We ran PBEsol on CdHgC4N4Se4 (space group I-4) and found that its static dielectric constant is 5.7.
When hexagonal InGaO3 (-1.5% uniaxial strain along [11-20]) is calculated with PBEsol, the static dielectric constant is 12.7.
When rhombohedral Ca4P2HI (space group No. 166) is calculated with PBEsol, the static dielectric constant is 18.3.
We ran PBEsol on GaAl3P2Sb2 (space group P-4m2) (-1% uniaxial strain along [001]) (remark: doubtful) and found that its static dielectric constant is 13.4.
We ran PBEsol on Cu4Zn2Si2Se5S3 (space group P1) (+6.75% shear strain between [001] and [100]) (remark: doubtful) and found that its static dielectric constant is 11.0.
When sphalerite ZnSe is calculated with r2SCAN, the static dielectric constant is 9.5. Experimentally, it has a static permittivity of 9.1 (cubic, 300 K).
We ran r2SCAN on Pt2IBr3 (space group P1) (-2% biaxial strain in the (001) plane) and found that its static dielectric constant is 6.8.
We ran GAM on rhombohedral BeCd3TeS3 (space group No. 160) (remark: doubtful) and found that its static dielectric constant is 11.5.